Relaxed structures from a DFT study of interstitial H in MgZn7Se8 (F-43m)

They can include metastable forms and reference structures, such as a clean host or a free molecule. Learned potentials proposed many of the starting structures, and made any amorphous part.

A periodic cell (HMg8Se64Zn56, charge +1), relaxed in r2SCAN:
129
Lattice="-11.4043 0 11.4043 0 11.4043 11.4043 -11.4043 11.4043 0" pbc="T T T"
Mg -5.713 5.705 0.009
Zn -8.551 8.547 0.017
Mg -11.386 11.401 0.024
Zn -2.909 2.866 0.061
Zn -8.556 5.72 2.848
Zn -5.704 2.866 2.851
Zn -0.014 2.863 2.871
Zn -2.874 5.721 2.87
Zn -11.408 8.562 2.856
Zn -5.716 8.562 2.86
Zn -14.251 11.403 2.857
Zn -8.554 11.407 2.866
Se -4.291 4.28 4.286
Se -7.14 7.134 4.284
Se -9.985 9.984 4.279
Se -12.841 12.833 4.283
Zn -8.456 2.945 5.604
Zn -2.86 2.858 5.708
Mg -11.389 5.731 5.7
Zn -5.706 5.721 5.703
Zn -2.872 8.546 5.697
Zn -14.249 8.566 5.693
Zn -8.555 8.575 5.701
Mg -17.089 11.398 5.699
Zn -11.409 11.414 5.707
Mg -5.714 11.403 5.702
Zn -8.557 14.255 5.705
Mg -11.408 17.102 5.705
Se -7.132 4.288 7.141
Se -4.283 7.131 7.136
Se -12.84 9.987 7.13
Se -9.982 12.834 7.131
Se -9.957 7.189 7.163
Se -7.165 9.951 7.166
Se -15.656 12.865 7.162
Se -12.869 15.648 7.164
Zn -8.553 5.753 8.528
Zn -2.888 11.399 8.524
Zn -11.407 19.946 8.55
Zn -2.855 5.703 8.553
Zn -14.31 5.761 8.564
Zn -17.096 8.539 8.569
Zn -11.419 8.577 8.565
Zn -5.708 8.562 8.551
Zn -19.851 11.287 8.634
Zn -14.263 11.413 8.558
Zn -8.558 11.412 8.553
Zn -17.101 14.257 8.552
Zn -11.409 14.26 8.556
Zn -5.725 14.269 8.565
Zn -8.557 17.111 8.559
Zn -11.818 3.291 8.986
Se -7.158 7.163 9.948
Se -9.945 9.951 9.949
Se -12.867 12.865 9.947
Se -15.652 15.646 9.944
Se -9.952 4.326 10.031
Se -12.844 7.143 9.99
Se -15.69 9.983 9.982
Se -4.275 9.979 9.978
Se -18.533 12.832 9.983
Se -7.136 12.833 9.986
Se -9.982 15.683 9.981
Se -12.834 18.534 9.978
Zn -14.277 8.57 11.422
Zn -8.548 8.565 11.397
Zn -2.852 8.556 11.405
Zn -17.107 11.402 11.419
Mg -11.409 11.405 11.404
Zn -5.709 11.405 11.398
Zn -19.952 14.225 11.442
Zn -14.258 14.258 11.402
Zn -8.559 14.264 11.408
Mg -17.104 17.106 11.405
Zn -11.406 17.11 11.405
Zn -11.422 5.758 11.46
Se -12.844 4.288 12.848
Se -9.961 7.141 12.842
Se -18.542 9.983 12.837
Se -7.122 9.976 12.826
Se -15.685 12.834 12.831
Se -4.297 12.818 12.85
Se -12.833 15.68 12.832
Se -9.987 18.537 12.835
Se -15.664 7.169 12.873
Se -12.868 9.949 12.869
Se -21.36 12.867 12.886
Se -9.948 12.863 12.863
Se -18.563 15.645 12.862
Se -7.171 15.651 12.873
Se -15.647 18.567 12.861
Se -12.865 21.352 12.862
Zn -11.422 8.539 14.243
Zn -14.276 11.399 14.248
Zn -8.551 11.405 14.231
Zn -11.407 14.254 14.243
Zn -5.698 8.554 14.251
Zn -17.112 14.252 14.26
Zn -19.954 17.099 14.26
Zn -14.255 17.113 14.252
Se -9.961 9.942 15.646
Se -7.144 12.846 15.632
Se -9.959 15.656 15.641
Se -12.865 18.567 15.646
Se -15.646 21.347 15.64
Se -12.868 7.164 15.655
Se -15.656 9.948 15.652
Se -12.839 12.829 15.672
Se -18.567 12.865 15.652
Se -21.348 15.65 15.651
Se -15.679 15.679 15.676
Se -18.526 18.526 15.671
Zn -11.489 11.283 16.988
Zn -14.291 14.226 17.093
Zn -17.115 17.1 17.099
Zn -19.956 19.93 17.101
Se -9.768 12.593 18.313
Se -12.842 9.97 18.536
Se -18.539 15.686 18.532
Se -12.914 15.692 18.541
Se -15.695 18.546 18.512
Se -18.536 21.314 18.545
Se -15.67 12.871 18.57
Se -21.352 18.564 18.565
H -10.663 13.371 19.183
Se -12.911 12.844 21.395
Se -15.654 15.652 21.354
Se -18.57 18.569 21.356
Se -21.359 21.339 21.358

A periodic cell (HMg8Se64Zn56, charge -1), relaxed in r2SCAN:
129
Lattice="-11.4043 0 11.4043 0 11.4043 11.4043 -11.4043 11.4043 0" pbc="T T T"
Zn -2.841 0.007 2.845
Zn -5.693 2.858 2.842
Zn -8.547 5.717 2.842
Zn -11.386 8.568 2.859
Se -4.263 4.284 4.262
Se -7.118 7.139 4.263
Se -9.949 9.989 4.272
Se -12.819 12.834 4.267
Zn -8.555 2.863 5.691
Zn -2.842 2.854 5.692
Mg -11.39 5.717 5.704
Zn -5.696 5.711 5.69
Mg -0.005 5.707 5.702
Zn -14.229 8.561 5.682
Zn -8.543 8.565 5.708
Zn -11.379 11.414 5.69
Se -7.129 4.282 7.11
Se -4.276 7.137 7.116
Se -12.809 9.984 7.117
Se -9.948 12.829 7.113
Se -15.641 12.852 7.137
Se -12.849 15.641 7.148
Se -9.907 7.15 7.176
Se -7.134 9.93 7.172
Zn -8.556 0.008 8.549
Zn -5.707 2.844 8.515
Zn -14.244 5.72 8.533
Zn -2.845 5.708 8.515
Zn -17.097 8.563 8.542
Zn -11.375 8.568 8.536
Zn -0.006 8.555 8.549
Zn -14.23 11.423 8.541
Zn -8.541 11.397 8.539
Zn -11.384 14.247 8.535
Zn -8.49 5.726 8.599
Zn -5.721 8.508 8.594
Se -15.626 15.625 9.84
Se -9.991 4.281 9.947
Se -9.903 9.923 9.95
Se -12.835 12.867 9.932
Se -12.818 7.143 9.959
Se -7.04 7.057 10.045
Se -15.672 9.984 9.953
Se -4.276 9.983 9.964
Se -18.541 12.836 9.967
Se -7.118 12.838 9.964
Se -9.974 15.686 9.967
Se -12.836 18.533 9.969
Zn -8.628 2.817 11.384
Zn -14.24 2.865 11.386
Mg -17.101 5.708 11.393
Zn -11.39 5.717 11.387
Zn -8.488 8.504 11.379
Zn -19.952 8.564 11.402
Zn -14.244 8.571 11.385
Zn -2.843 8.583 11.392
Zn -17.126 11.385 11.384
Mg -11.387 11.394 11.382
Zn -5.695 11.413 11.393
Mg -0.007 11.398 11.395
Zn -14.288 14.275 11.391
Zn -8.548 14.261 11.388
Zn -11.405 17.108 11.401
Mg -16.938 16.888 11.614
H -15.801 15.754 12.744
Se -12.817 4.285 12.817
Se -15.638 7.172 12.847
Se -9.992 7.155 12.821
Se -18.545 9.985 12.831
Se -7.13 9.992 12.821
Se -15.647 12.747 12.772
Se -4.264 12.839 12.818
Se -9.944 12.868 12.848
Se -18.783 15.662 12.848
Se -12.818 15.687 12.816
Se -9.974 18.539 12.82
Se -12.858 9.954 12.853
Se -21.37 12.824 12.872
Se -7.156 15.652 12.854
Se -15.632 18.664 12.876
Se -12.85 21.356 12.864
Zn -16.686 14.762 13.746
Zn -11.386 2.861 14.243
Zn -14.24 5.72 14.239
Zn -17.095 8.576 14.237
Zn -11.409 8.569 14.242
Zn -8.556 11.415 14.241
Zn -11.403 14.274 14.233
Zn -14.295 17.114 14.227
Zn -8.632 5.721 14.288
Zn -5.709 8.588 14.26
Zn -14.262 11.399 14.255
Zn -19.889 11.477 14.323
Se -18.458 12.965 15.545
Se -12.861 7.174 15.645
Se -7.158 12.868 15.638
Se -9.943 15.656 15.637
Se -12.841 18.571 15.637
Se -15.658 9.958 15.655
Se -9.98 9.987 15.673
Se -12.832 12.84 15.665
Se -21.369 15.633 15.683
Se -18.543 18.539 15.671
Se -15.639 21.366 15.653
Se -15.652 15.733 15.759
Zn -19.887 14.187 17.034
Zn -14.268 8.568 17.099
Zn -8.557 8.556 17.097
Mg -17.174 11.447 17.056
Zn -11.412 11.416 17.093
Mg -5.707 11.402 17.101
Zn -14.263 14.251 17.108
Zn -17.127 17.125 17.125
Se -12.831 9.983 18.524
Se -9.98 12.834 18.52
Se -15.661 12.851 18.547
Se -18.546 15.677 18.523
Se -15.673 18.553 18.523
Se -12.86 15.652 18.553
Se -21.352 18.571 18.561
Se -18.572 21.352 18.56
Zn -14.271 11.409 19.94
Zn -17.095 14.271 19.932
Zn -11.41 14.266 19.941
Zn -19.953 17.108 19.946
Se -12.863 12.861 21.333
Se -15.637 15.658 21.333
Se -18.561 18.572 21.339
Se -21.351 21.35 21.34

A periodic cell (HMg8Se64Zn56, atomic moments summing to 0.6 μB), relaxed in r2SCAN:
129
Lattice="-11.4043 0 11.4043 0 11.4043 11.4043 -11.4043 11.4043 0" pbc="T T T"
Zn -0.007 2.853 2.848
Zn -8.553 5.702 2.851
Zn -2.854 5.703 2.852
Zn -11.388 8.57 2.852
Se -4.277 4.273 4.276
Se -7.124 7.124 4.274
Se -9.95 10.002 4.27
Se -12.834 12.83 4.274
Zn -2.853 2.85 5.704
Mg -11.396 5.706 5.703
Zn -5.703 5.699 5.704
Mg -0.009 5.7 5.711
Zn -2.855 8.55 5.707
Zn -14.249 8.556 5.701
Zn -8.543 8.563 5.697
Zn -11.395 11.411 5.695
Se -7.132 4.272 7.127
Se -4.278 7.123 7.129
Se -12.82 9.982 7.122
Se -7.15 9.961 7.143
Se -9.949 12.834 7.1
Se -9.931 7.169 7.159
Se -15.647 12.858 7.16
Se -12.869 15.642 7.165
Zn -5.707 2.846 8.546
Zn -11.398 8.557 8.549
Zn -5.705 8.559 8.546
Zn -8.543 11.409 8.542
Zn -11.387 14.254 8.534
Zn -14.255 5.705 8.552
Zn -8.544 5.709 8.557
Zn -2.856 5.698 8.553
Zn -0.006 8.548 8.556
Zn -14.249 11.405 8.55
Zn -2.855 11.398 8.555
Zn -8.56 17.106 8.557
Se -7.14 7.156 9.949
Se -9.929 9.944 9.934
Se -12.84 12.861 9.927
Se -15.646 15.633 9.935
Se -9.994 4.277 9.961
Se -12.828 7.129 9.975
Se -15.678 9.971 9.968
Se -4.279 9.975 9.98
Se -18.538 12.824 9.974
Se -7.124 12.83 9.98
Se -9.981 15.677 9.981
Se -12.836 18.526 9.982
Zn -8.603 2.82 11.366
Zn -11.409 5.702 11.403
Zn -8.544 8.548 11.397
Zn -14.254 8.554 11.402
Zn -2.857 8.552 11.407
Zn -17.119 11.382 11.387
Mg -11.395 11.399 11.397
Zn -5.703 11.402 11.406
Mg -0.011 11.391 11.401
Zn -14.251 14.24 11.395
Zn -8.553 14.255 11.405
Zn -2.854 14.253 11.403
Mg -17.096 17.068 11.438
Zn -11.411 17.101 11.409
Mg -5.702 17.103 11.404
Zn -8.56 19.952 11.404
Se -12.834 4.276 12.827
Se -9.993 7.141 12.826
Se -18.533 9.968 12.823
Se -7.132 9.978 12.832
Se -15.653 12.767 12.803
Se -4.277 12.828 12.831
Se -18.696 15.674 12.831
Se -12.836 15.673 12.833
Se -9.981 18.527 12.831
Se -15.644 7.162 12.859
Se -12.861 9.942 12.861
Se -21.366 12.855 12.858
Se -9.944 12.863 12.862
Se -7.163 15.645 12.865
Se -15.65 18.572 12.874
Se -12.87 21.343 12.867
H -16.136 15.501 12.999
Zn -17.018 14.374 14.136
Zn -19.925 11.436 14.247
Zn -8.601 5.737 14.283
Zn -17.104 8.552 14.253
Zn -11.412 8.56 14.258
Zn -5.707 8.559 14.259
Zn -14.242 11.383 14.271
Zn -8.557 11.405 14.257
Zn -2.853 11.402 14.255
Zn -11.404 14.256 14.254
Zn -5.704 14.255 14.255
Zn -14.253 17.114 14.268
Se -12.864 7.162 15.648
Se -18.503 12.933 15.574
Se -7.161 12.862 15.647
Se -9.943 15.645 15.645
Se -12.843 18.581 15.647
Se -15.646 21.348 15.649
Se -15.645 9.936 15.65
Se -9.98 9.974 15.683
Se -12.827 12.826 15.682
Se -21.363 15.648 15.652
Se -15.652 15.704 15.742
Se -18.537 18.533 15.682
Zn -8.557 8.555 17.11
Mg -17.11 11.436 17.069
Zn -11.405 11.401 17.108
Zn -14.241 14.238 17.128
Zn -19.923 14.262 17.072
Zn -8.556 14.253 17.106
Zn -17.119 17.121 17.128
Mg -17.109 22.804 17.107
Se -12.83 9.974 18.533
Se -9.981 12.825 18.533
Se -18.534 15.683 18.54
Se -15.678 18.539 18.536
Se -15.647 12.857 18.57
Se -12.862 15.649 18.567
Se -21.352 18.566 18.566
Se -18.57 21.345 18.568
Zn -11.413 14.25 19.949
Zn -8.558 11.398 19.953
Zn -17.104 14.256 19.958
Zn -17.11 19.957 19.956
Se -12.865 12.861 21.347
Se -15.643 15.648 21.346
Se -18.566 18.565 21.348
Se -21.351 21.345 21.345

A periodic cell (HMg8Se64Zn56, charge +1), relaxed in r2SCAN:
129
Lattice="-11.4043 0 11.4043 0 11.4043 11.4043 -11.4043 11.4043 0" pbc="T T T"
Mg -5.701 5.702 -0.001
Mg -11.403 11.403 0.001
Se -7.358 7.355 4.057
Se -4.228 4.232 4.26
Se -10.022 10.022 4.256
Se -12.815 12.818 4.269
H -6.547 6.489 4.939
Mg -11.407 5.702 5.703
Zn -14.256 8.553 5.708
Mg -17.094 11.391 5.715
Zn -11.421 11.423 5.732
Mg -5.702 11.406 5.703
Zn -14.207 14.206 5.721
Mg -11.391 17.092 5.715
Zn -8.68 8.679 5.783
Zn -5.282 5.286 6.12
Se -12.832 9.971 7.139
Se -9.971 12.832 7.138
Se -7.143 4.231 7.177
Se -4.229 7.145 7.176
Se -9.95 7.155 7.173
Se -7.156 9.949 7.17
Se -15.638 12.851 7.175
Se -12.853 15.637 7.174
Zn -11.406 2.855 8.554
Zn -14.256 5.703 8.554
Zn -8.556 5.731 8.591
Zn -17.102 8.552 8.555
Zn -11.41 8.562 8.571
Zn -5.727 8.56 8.59
Zn -14.242 11.397 8.568
Zn -8.56 11.412 8.571
Zn -17.09 14.202 8.609
Zn -11.394 14.242 8.57
Zn -14.201 17.092 8.61
Se -9.976 4.278 9.98
Se -12.829 7.126 9.98
Se -7.154 7.156 9.973
Se -9.942 9.943 9.955
Se -15.672 9.97 9.98
Se -4.277 9.979 9.978
Se -18.542 12.814 9.997
Se -7.125 12.829 9.979
Se -12.854 12.852 9.957
Se -15.635 15.634 9.957
Se -9.97 15.672 9.978
Se -12.815 18.546 9.995
Zn -14.255 2.855 11.402
Zn -8.553 2.862 11.413
Zn -11.4 5.709 11.408
Zn -14.238 8.561 11.399
Zn -8.557 8.56 11.421
Zn -2.862 8.556 11.413
Zn -17.08 11.42 11.391
Mg -11.398 11.397 11.412
Zn -5.705 11.404 11.409
Zn -14.24 14.242 11.415
Zn -8.558 14.24 11.399
Mg -17.094 17.093 11.416
Zn -11.421 17.081 11.388
Se -12.828 4.278 12.832
Se -9.97 7.121 12.838
Se -18.547 10.013 12.798
Se -7.12 9.972 12.838
Se -15.672 12.83 12.838
Se -4.279 12.834 12.834
Se -12.83 15.672 12.839
Se -10.016 18.547 12.794
Se -15.635 7.153 12.86
Se -12.856 9.941 12.868
Se -21.356 12.87 12.859
Se -9.942 12.855 12.867
Se -18.559 15.646 12.868
Se -7.158 15.638 12.858
Se -15.646 18.559 12.867
Se -12.872 21.358 12.86
Zn -17.018 8.668 14.144
Zn -8.673 17.025 14.143
Zn -14.238 11.413 14.248
Zn -11.412 14.238 14.249
Zn -11.397 2.862 14.257
Zn -14.215 5.73 14.253
Zn -11.387 8.56 14.252
Zn -19.957 11.441 14.254
Zn -8.557 11.391 14.252
Zn -2.861 11.403 14.259
Zn -5.729 14.224 14.255
Zn -17.102 14.258 14.26
Zn -19.95 17.104 14.264
Zn -14.256 17.105 14.259
Zn -17.101 19.951 14.263
Zn -11.438 19.961 14.255
Se -12.833 7.155 15.656
Se -15.634 9.948 15.658
Se -9.97 9.972 15.689
Se -12.829 12.827 15.686
Se -7.155 12.835 15.654
Se -18.56 12.865 15.654
Se -21.345 15.644 15.653
Se -9.953 15.633 15.655
Se -15.676 15.677 15.683
Se -18.527 18.527 15.687
Se -12.865 18.561 15.654
Se -15.645 21.345 15.653
Zn -14.214 8.557 17.085
Zn -11.399 11.403 17.105
Zn -8.552 14.222 17.082
Zn -19.953 14.259 17.112
Zn -14.256 14.258 17.11
Zn -17.102 17.105 17.112
Zn -19.95 19.951 17.113
Se -12.828 9.977 18.534
Se -9.974 12.832 18.532
Se -18.53 15.677 18.538
Se -15.677 18.531 18.537
Se -15.648 12.86 18.565
Se -12.861 15.648 18.566
Se -21.346 18.559 18.569
Se -18.56 21.346 18.569
Zn -11.394 8.555 19.95
Zn -14.255 11.412 19.958
Zn -8.551 11.4 19.951
Zn -17.102 14.258 19.957
Zn -19.953 17.105 19.957
Se -21.352 21.355 21.345
Se -12.86 12.864 21.353
Se -15.648 15.648 21.354
Se -18.56 18.561 21.351
Zn -19.956 19.961 22.78

A periodic cell (HMg8Se64Zn56, charge +1), relaxed in r2SCAN with forces of up to 0.11 eV/Å left:
129
Lattice="-11.4043 0 11.4043 0 11.4043 11.4043 -11.4043 11.4043 0" pbc="T T T"
Mg -5.714 5.71 0.008
Zn -8.553 8.553 0.014
Mg -11.387 11.403 0.024
Zn -2.908 2.869 0.06
Zn -5.692 2.867 2.839
Zn -8.553 5.725 2.843
Zn -0.016 2.866 2.874
Zn -2.872 5.722 2.87
Zn -11.41 8.563 2.856
Zn -5.717 8.566 2.858
Zn -14.249 11.404 2.856
Zn -8.56 11.413 2.867
Se -4.289 4.282 4.284
Se -7.141 7.138 4.284
Se -9.99 9.988 4.28
Se -12.843 12.835 4.284
Zn -8.445 2.944 5.592
Zn -2.859 2.861 5.708
Mg -11.388 5.73 5.698
Zn -5.703 5.725 5.702
Mg -0.005 5.7 5.706
Zn -2.871 8.548 5.698
Zn -14.247 8.567 5.693
Zn -8.559 8.578 5.703
Mg -17.087 11.4 5.697
Zn -11.412 11.417 5.71
Mg -5.717 11.405 5.703
Zn -8.56 14.259 5.708
Se -7.132 4.291 7.138
Se -4.282 7.133 7.137
Se -12.842 9.989 7.131
Se -9.985 12.837 7.132
Se -9.961 7.19 7.163
Se -7.168 9.953 7.169
Se -15.655 12.867 7.162
Se -12.869 15.65 7.165
Zn -5.693 2.859 8.549
Zn -8.558 5.753 8.526
Zn -2.891 11.404 8.526
Zn -11.406 19.949 8.55
Zn -2.852 5.706 8.554
Zn -14.314 5.767 8.568
Zn -17.096 8.543 8.567
Zn -11.421 8.579 8.565
Zn -5.71 8.562 8.554
Zn -19.845 11.299 8.636
Zn -14.263 11.416 8.559
Zn -8.562 11.415 8.554
Zn -11.411 14.262 8.557
Zn -5.729 14.272 8.566
Zn -8.559 17.114 8.559
Zn -11.829 3.292 8.986
Se -7.161 7.161 9.947
Se -9.947 9.952 9.949
Se -12.868 12.867 9.947
Se -15.65 15.65 9.944
Se -9.96 4.328 10.029
Se -12.845 7.147 9.99
Se -15.692 9.987 9.982
Se -4.277 9.98 9.978
Se -18.532 12.843 9.985
Se -7.138 12.834 9.986
Se -9.984 15.686 9.98
Se -12.833 18.537 9.977
Mg -5.7 5.703 11.405
Zn -14.277 8.575 11.422
Zn -8.55 8.565 11.394
Zn -2.852 8.556 11.405
Zn -17.108 11.408 11.42
Mg -11.411 11.407 11.403
Zn -5.712 11.405 11.396
Zn -19.959 14.234 11.444
Zn -14.257 14.26 11.401
Zn -8.561 14.267 11.406
Zn -11.408 17.112 11.403
Zn -11.426 5.763 11.461
Se -12.843 4.289 12.848
Se -9.963 7.143 12.841
Se -18.545 9.989 12.837
Se -7.124 9.974 12.824
Se -15.687 12.84 12.832
Se -4.291 12.816 12.843
Se -12.834 15.684 12.83
Se -9.988 18.54 12.832
Se -15.662 7.172 12.872
Se -12.869 9.953 12.87
Se -21.364 12.872 12.885
Se -9.95 12.865 12.86
Se -18.567 15.651 12.862
Se -7.169 15.652 12.87
Se -15.647 18.568 12.86
Se -12.866 21.351 12.861
Zn -11.42 8.542 14.242
Zn -14.277 11.405 14.248
Zn -8.552 11.406 14.227
Zn -11.406 14.259 14.239
Zn -5.698 8.555 14.25
Zn -17.115 14.258 14.26
Zn -19.957 17.103 14.261
Zn -14.256 17.115 14.251
Se -9.966 9.953 15.649
Se -7.135 12.847 15.62
Se -9.955 15.659 15.638
Se -12.865 18.567 15.646
Se -15.643 21.346 15.638
Se -12.867 7.167 15.655
Se -15.655 9.952 15.652
Se -12.843 12.84 15.672
Se -18.57 12.871 15.653
Se -21.35 15.653 15.652
Se -15.682 15.685 15.677
Se -18.529 18.53 15.671
Zn -11.497 11.296 16.993
Zn -14.297 14.235 17.097
Zn -17.117 17.104 17.101
Zn -19.961 19.936 17.098
Se -9.76 12.603 18.308
Se -12.844 9.974 18.538
Se -18.541 15.69 18.533
Se -12.918 15.699 18.542
Se -15.695 18.55 18.512
Se -18.537 21.319 18.543
Se -15.674 12.875 18.572
Se -21.353 18.567 18.564
H -10.612 13.442 19.164
Se -12.913 12.846 21.397
Se -15.656 15.654 21.353
Se -18.571 18.572 21.354
Se -21.358 21.347 21.354

A periodic cell (HMg4Se32Zn28, charge +1), relaxed in r2SCAN with forces of up to 0.45 eV/Å left:
65
Lattice="0 11.4043 0 -11.4043 0 0 0 0 11.4043" pbc="T T T"
Zn -8.534 2.846 0.032
Zn -2.887 2.861 0.024
Zn 0 5.754 0.025
Mg -11.376 11.402 0.018
Se -4.273 1.42 1.411
Se -7.136 4.266 1.438
Se -1.419 4.286 1.403
Se -9.953 7.146 1.406
Se -4.228 7.164 1.433
Se -1.453 9.946 1.438
Se -7.105 9.973 1.384
Se -9.935 1.467 1.458
Zn -11.398 2.866 2.827
Zn -5.664 2.876 2.811
Zn -8.53 5.722 2.826
Zn -2.843 5.712 2.831
Zn -0.01 8.529 2.814
Zn -5.681 8.554 2.821
Zn -8.527 11.391 2.803
Zn -2.846 11.398 2.827
Se -7.094 1.436 4.164
Se -1.42 1.439 4.246
Se -9.931 4.257 4.209
Se -7.104 7.138 4.249
Se -1.443 7.149 4.228
Se -9.945 9.939 4.202
Se -4.225 9.94 4.217
Se -4.25 4.281 4.258
Zn -8.411 2.916 5.534
Zn -0.054 11.289 5.547
Zn -2.869 2.825 5.683
Mg -11.366 5.721 5.682
Zn -5.68 5.714 5.671
Zn -8.531 8.547 5.673
Zn -2.839 8.547 5.669
Mg -5.673 11.398 5.671
Se -9.748 1.23 6.843
Se -4.251 1.467 7.145
Se -7.112 4.288 7.093
Se -1.476 4.282 7.132
Se -9.936 7.186 7.136
Se -4.277 7.154 7.097
Se -7.152 9.962 7.13
Se -1.419 9.984 7.1
H -10.701 2.211 7.455
Zn -5.693 2.873 8.531
Zn -8.538 5.733 8.496
Zn -2.885 5.756 8.542
Zn -5.703 8.564 8.528
Zn 0.001 8.558 8.529
Zn -2.878 11.394 8.504
Zn -8.474 11.351 8.638
Zn -0.396 3.251 8.986
Se -4.23 4.252 9.925
Se -7.152 7.162 9.909
Se -9.952 9.947 9.935
Se -4.27 9.983 9.949
Se -1.501 1.419 9.979
Se -7.113 1.462 9.972
Se -9.936 4.33 10.003
Se -1.418 7.144 9.957
Zn -5.689 0.002 11.379
Mg -5.687 5.72 11.375
Zn -8.534 8.551 11.373
Zn -2.851 8.564 11.385

A periodic cell (HMg8Se64Zn56, charge +1), relaxed in r2SCAN:
129
Lattice="-11.4043 0 11.4043 0 11.4043 11.4043 -11.4043 11.4043 0" pbc="T T T"
Mg -5.712 5.707 0.003
Zn -8.557 8.553 0.014
Mg -11.392 11.397 0.037
Zn -2.902 2.858 0.055
Zn -5.685 2.864 2.831
Zn -8.551 5.719 2.841
Zn -0.016 2.864 2.873
Zn -2.87 5.719 2.864
Zn -11.409 8.554 2.86
Zn -5.715 8.562 2.855
Zn -14.251 11.396 2.862
Zn -8.557 11.408 2.869
Se -4.284 4.276 4.28
Se -7.137 7.132 4.28
Se -9.986 9.979 4.281
Se -12.84 12.828 4.284
Zn -8.431 2.919 5.564
Zn -2.857 2.855 5.707
Mg -11.387 5.716 5.703
Zn -5.7 5.717 5.696
Zn -2.87 8.544 5.693
Zn -14.25 8.558 5.7
Zn -8.556 8.566 5.702
Mg -17.085 11.394 5.702
Zn -11.408 11.409 5.709
Mg -5.714 11.401 5.703
Zn -8.558 14.255 5.708
Mg -11.409 17.101 5.705
Se -7.131 4.277 7.123
Se -4.28 7.126 7.132
Se -12.84 9.983 7.132
Se -9.982 12.831 7.132
Se -9.957 7.179 7.164
Se -7.164 9.944 7.165
Se -15.654 12.864 7.163
Se -12.869 15.645 7.164
Zn -5.695 2.858 8.547
Zn -8.548 5.737 8.519
Zn -0.007 8.542 8.546
Zn -2.885 11.389 8.525
Zn -2.853 5.701 8.554
Zn -14.315 5.766 8.569
Zn -17.119 8.564 8.565
Zn -11.418 8.573 8.563
Zn -5.708 8.553 8.55
Zn -14.262 11.412 8.558
Zn -8.557 11.407 8.551
Zn -11.409 14.257 8.556
Zn -5.724 14.267 8.565
Zn -8.559 17.112 8.56
Zn -19.879 11.329 8.661
Zn -11.82 3.268 8.996
Se -7.159 7.151 9.943
Se -9.944 9.946 9.947
Se -12.867 12.864 9.947
Se -15.652 15.647 9.944
Se -9.955 4.322 10.027
Se -12.843 7.143 9.989
Se -15.696 9.989 9.982
Se -4.275 9.969 9.976
Se -7.134 12.826 9.982
Se -18.534 12.851 9.993
Se -9.981 15.681 9.98
Se -12.834 18.533 9.977
Zn -14.278 8.572 11.418
Zn -8.548 8.554 11.39
Zn -17.112 11.411 11.419
Mg -11.408 11.402 11.4
Zn -5.71 11.395 11.391
Zn -14.258 14.257 11.401
Zn -8.556 14.26 11.403
Mg -17.104 17.103 11.406
Zn -11.407 17.108 11.402
Zn -14.257 19.953 11.407
Zn -11.422 5.755 11.455
Zn -19.959 14.24 11.452
Se -12.842 4.284 12.844
Se -9.962 7.135 12.839
Se -18.545 9.987 12.835
Se -7.12 9.963 12.818
Se -15.688 12.839 12.832
Se -4.287 12.806 12.838
Se -12.834 15.681 12.829
Se -9.988 18.535 12.832
Se -15.662 7.168 12.869
Se -12.869 9.95 12.866
Se -21.361 12.869 12.889
Se -9.946 12.861 12.858
Se -7.166 15.648 12.866
Se -18.565 15.651 12.87
Se -15.647 18.561 12.863
Se -12.869 21.342 12.868
Zn -11.422 8.538 14.238
Zn -14.278 11.401 14.245
Zn -8.547 11.397 14.219
Zn -11.404 14.257 14.236
Zn -17.113 14.257 14.264
Zn -19.955 17.104 14.267
Zn -14.255 17.11 14.255
Zn -17.102 19.954 14.252
Se -15.656 9.948 15.649
Se -9.961 9.941 15.639
Se -7.116 12.832 15.601
Se -9.951 15.652 15.636
Se -15.644 21.338 15.645
Se -12.866 7.162 15.651
Se -12.842 12.836 15.667
Se -18.569 12.867 15.654
Se -21.348 15.649 15.652
Se -15.68 15.682 15.683
Se -18.527 18.53 15.68
Se -12.864 18.558 15.653
Zn -11.486 11.292 16.976
Zn -14.293 14.227 17.099
Zn -17.115 17.103 17.107
Zn -19.958 19.938 17.105
Se -9.773 12.62 18.291
Se -12.838 9.972 18.527
Se -18.54 15.686 18.536
Se -15.706 18.555 18.523
Se -15.668 12.866 18.575
Se -12.914 15.686 18.553
Se -21.353 18.565 18.564
Se -18.567 21.348 18.555
H -10.674 13.559 18.986
Se -12.913 12.828 21.4
Se -15.652 15.647 21.353
Se -18.574 18.574 21.354
Se -21.371 21.344 21.361
